First-principles data

Task: estimate the r2SCAN+rVV10 result for the reaction Cl* + H* → HCl(g) (recombinative desorption) at the two atoms of one dimer (Ge-Cl and Si-H) on otherwise hydrogen-terminated Ge(001) 2x1 surface (periodic surface cell, 2.56 nm²) (remark: this method missed its lab check on barriers; the saddle may be that of another motion).
Answer: reaction barrier 2.33 eV, activation energy of the reverse reaction starting from the adsorbed products 0.01 eV and max(E_j − E_i) over all states i and later states j of the reaction path, including the desorbed state 2.46 eV

Task: estimate the r2SCAN ΔSCF result for an O atom (neighbours Ga at 1.80 Å (which has 4 O), In at 2.17 Å (5 O), In at 2.29 Å (5 O)) in amorphous InGaZnO4 of low density (4.75 g/cm³) (defect-free, quenched sample 6) (remark: not checked against measurements; a learned potential made the glass).
Answer: O 1s binding energy relative to the average for oxygen in the defect-free film -0.36 eV